[DD-PBE0 on HSE06 geometries] baddeleyite-type hafnia, defect pair of oxygen-site sulfur and hafnium-site tantalum (S_O–Ta_Hf), charge 0, spin 1/2, on the O site with 3 Hf at a mean 2.08 Å, about C1 symmetry, nucleus: Hf with 6 O at 2.04 to 2.34 Å and 1 S at 2.38 Å, 4.43 Å from the atom with the most spin (remark: hardly checked against measurements for such a metal; the isotropic part lacks core polarization): Hf-177 isotropic HFCC = 21.4 MHz, ¹⁷⁷Hf anisotropic hyperfine parameter b (A∥ = a + 2b) = 1.13 MHz